* SrAg$_{2}$Te$_{2}$ (space group I4/mmm, #139): PBEsol E$_{f}$ -0.7 eV/atom